Computed values

## Y2Zn17 (R-3m), structure optimized with r2SCAN
PBEsol + Boltzmann transport with a constant mean free path results
remark: not checked against measurements
Δρ⊥/ρ0 (orbital, averaged over three axes, Bλ = 100 T·nm): 4.5 %
Δρ⊥/ρ0 (orbital, averaged over three axes, Bλ = 1000 T·nm): 98 %
ordinary (orbital) longitudinal magnetoresistance averaged over three axes at a field–mean-free-path product of 100 T nm: 2.5 %
ordinary (orbital) longitudinal magnetoresistance averaged over three axes at a field–mean-free-path product of 1000 T nm: 30 %

## bare Co(0001), surface Co atom (bonded to H and 9 Co; level with the adsorbate-free surface's top heavy atom; one of 4 alike) beside reacted CoCp2 (split into C10H8Co (on Co) and 2 × H (on Co)), coverage 1.19 per nm²
r2SCAN+rVV10 results
remark: other products may be lower
r(Co-H): 1.76 Å
Co-Co bond length (min): 2.41 Å
Co-Co bond length (max): 2.49 Å

## hydroxylated monoclinic ZrO2(-111), with 4.5 bridging OH per nm², surface Zr atom (bonded to 6 O, and to Cl of the adsorbate; 1.7 Å below the adsorbate-free surface's top heavy atom) beside reacted HCl (split into Cl (on Zr) and H (on O)), coverage 0.75 per nm²
PBEsol ΔSCF on r2SCAN+rVV10 geometries results
remark: its lab check passed, but had no case like this; other products may be lower; less sure for a transition metal in a compound
ΔBE(Zr 3d5/2) vs. the substrate peak: 0.12 eV

## rutile tin dioxide (P42/mnm), N_O, charge +1, spin 1, about Cs symmetry, nucleus: Sn with 5 O at 2.00 to 2.07 Å and 1 N at 2.16 Å, 2.16 Å from the atom with the most spin
r2SCAN on HSE06 geometries results
remark: this charge is never the stable one; the isotropic part lacks core polarization
a_iso(¹¹⁹Sn): 226 MHz
¹¹⁹Sn dipolar hyperfine coupling T (A∥ = a_iso + 2T): 3.85 MHz

## the reaction Rh(CH2CHCH2)3* + O* → Rh(CH2CHCH2)2* + CH2CHCH2O* on Rh(111) precovered with 10.2 O per nm², 1.57 nm² cell
harmonic transition-state theory on r2SCAN+rVV10//rev-vdW-DF2 results
remark: the same calculation in rev-vdW-DF2 missed its lab check on clean surfaces' barriers; only an estimate, as no saddle converged; the slab's lower magnetic state isn't used; may be too fast, as any rise to the separated fragments isn't counted
200 °C forward rate constant per site at unit coverages, log10(k/s⁻¹): 0.7
300 °C forward rate constant per site at unit coverages, log10(k/s⁻¹): 2.9
400 °C forward rate constant per site at unit coverages, log10(k/s⁻¹): 4.5

## corundum (alumina), Sb_Al, net magnetization 1 μB (q = -3), 0 μB (q = -4), metastable geometry for q = -3
HSE06 + one-dimensional multiphonon theory results
remark: one charge is never the lowest (negative U); an unsure charge correction; the carrier changes its orbital on the way; the repulsion is overstated; depends on where the coupling is taken; such values missed their lab check badly, and real capture can be far faster
electron-capture cross section of the -3 charge state at 300 K, direct multiphonon process: 2.7e-23 cm²
electron-capture cross section of the -3 charge state at 450 K, direct multiphonon process: 2.3e-22 cm²
Cn (300 K, direct multiphonon capture, defect charge q = -3 before capture): 5e-16 cm³/s
activation energy of the electron capture cross-section near 300 K, charge state -3: 0.15 eV

## bare (111) face of copper, reaction HfCp(NMe2)3 → C11H22HfN3* + H* (by C-H scission; HfCp(NMe2)3 = (cyclopentadienyl)tris(dimethylamido)hafnium) at a full inhibitor layer of benzenethiol (bound by PhSH → C6H5S* + ½ H2; 5.4 per nm²), 1.48 nm² surface unit cell, gas-phase pressure of 10 Pa
transition-state theory on rev-vdW-DF2//r2SCAN+rVV10 results
remark: not checked against measurements; a surface atom is drawn up, over an unknown barrier; from a constrained structure, not a true saddle; its electronic state is in doubt; the final products' energy is unknown; with estimated vibrations
log10 of the site-normalised net rate (s⁻¹) at 150 °C, parallel reactions not considered: -36.9
log10 of the site-normalised net rate (s⁻¹) at 250 °C, parallel reactions not considered: -30.4
log10 of the site-normalised net rate (s⁻¹) at 350 °C, parallel reactions not considered: -25.9

## InGaZnO4 (amorphous, quench rate = 270 K/ps), O atom (bonded to 1 In, 1 Ga and 1 Zn; 3.39 Å from the defect) at interstitial H (charge -1; as a hydroxyl; nearest metals Ga at 2.3 Å, Ga at 2.8 Å, In at 3.3 Å, In at 3.3 Å and In at 3.6 Å)
r²SCAN results
remark: not checked against measurements; a learned potential made the glass; metals trap two of the electrons, and in HSE06 such forms are almost never as stable as charge +1; without the cell's charged background, about 0.2 eV higher per unit of positive charge; with the core hole its sign may differ
initial-state O 1s core-level binding energy shift relative to the O average in the defect-free film: -0.32 eV
O 1s binding energy shift without final-state effects, relative to the same atom in the absence of the defect: -0.06 eV

## first transition state in the aqueous cleavage of the Si-Si bond of SiH2(OH)-SiH3 (a cluster model of silicon) by HF2⁻, 3 further explicit waters, etchant at 1 mol/L, associative path; at this point: Si-F forms
B3LYP-D4/C-PCM results
distance between the central Si and the leaving Si: 2.343 Å
unsigned wavenumber of the imaginary mode: 79 cm-1
interatomic distance r(Si-F) for the developing bond: 2.253 Å
forming bond–leaving group bond angle: 76 °

## MoO2Br2(ads) → MoO2Br(ads) + Br(ads) on Mo(110) at a NH precoverage of 10.7 nm⁻², simulation cell of 1.12 nm² in the surface plane
harmonic transition-state theory on RPBE//rev-vdW-DF2 results
remark: the barrier may be far too high, as the path may not begin at the reactant's lowest pose; the saddle has no imaginary mode on a rigid slab; the layer rearranges into a higher form than its reference, and a lower one may exist; may be too fast, as any rise to the separated fragments isn't counted
log₁₀ of the reaction probability per gas-surface collision at 300 °C, without blocking by the layer: -9.5

## the aqueous reaction HOCl + GeH2(SiH3)2 → HCl + GeH2(SiH3)(OSiH3), undissociated molecules at 1 mol/L in pure water, no explicit solvent
r2SCAN-D4/SMD//B3LYP-D4 results
remark: checked against only a few measurements
ΔrG(25 °C): -326.1 kJ/mol

## Cu on the Al site at the (101)[010] symmetric tilt grain boundary of θ-CuAl2, solute coverage 4.34 atoms/nm²
PBEsol + Landauer transport results
remark: the same calculation in r2SCAN missed its lab check on pure metals' clean boundaries; a lower structure of the clean boundary exists; may not be converged
segregation-induced change in GB specific resistance: -0.092 fΩ m²
resistance-area product: 0.546 fΩ m²
mean electron reflection probability: 35.6 %
specific Landauer conductance (per unit area): 0.6517 ×10¹⁵ S/m²

## AlH(CH3O)(a) → AlH(a) + CH3O(a) at the Al-terminated Al3Ta(110) surface
harmonic transition-state theory on RPBE//rev-vdW-DF2 results
remark: the saddle has no imaginary mode on a rigid slab
log10 kf(200 °C) in s⁻¹: 6.4
log10 kf(300 °C) in s⁻¹: 7.5
log10 kf(400 °C) in s⁻¹: 8.2
lg(k_rev/s⁻¹) at 300 °C, site-normalised, unit coverages: 12.8

## bare Ru(0001), band of the N-N stretch of NH2 bonded to N and Ru (mixed with the skeletal bend at Ru bonded to N and 9 Ru; one mode per cell) at the reacting site after the step N2H4 → NHNH2* + H* (N2H4 dissociates at a bond to H), 1.0 nm² cell
rev-vdW-DF2 results
remark: the product may have lower forms
average bond length for the stretching mode: 1.453 Å

## W(110) (clean) vs. a-SiO2 (4.1 OH nm⁻²), initial uptake of tricarbonyl(trimethylenemethane)ruthenium after the inhibitor aniline (100 Pa; a layer with a one-molecule gap in each cell wherever it stays), precursor gas at 10 Pa
transition-state theory on rev-vdW-DF2//r2SCAN+rVV10 (no better than guessing on published processes) results
remark: this method missed its lab check on sticking probabilities; first steps on ideal surfaces, not a film's selectivity; one patch of a glass that a learned potential made; the limits are for a further step that takes 1 s or no time; the reference surface relaxed to a lower form; the slab has a lower form; this approach missed its lab check on selectivity; uptake on W(110) may be too high
lower bound on the base-10 logarithm of the uptake rate on W(110) relative to SiO2 at 250 °C: 7.9
lower bound on the base-10 logarithm of the uptake rate on W(110) relative to SiO2 at 350 °C: 7.5
upper end of the range of log10(rate on W(110) / rate on SiO2) for uptake at 250 °C: 10.3
upper end of the range of log10(rate on W(110) / rate on SiO2) for uptake at 350 °C: 11.6

## Ga0.75Sc0.25N in the flat-layer P6_3/mmc-type hexagonal structure (planarity imposed), 4.17% of cation sites occupied by Gd, fully relaxed Ga34Sc12Gd2N48 supercell, one special quasi-random structure
r²SCAN results
remark: not checked against measurements
ΔE relative to wurtzite: 260.0 meV per formula unit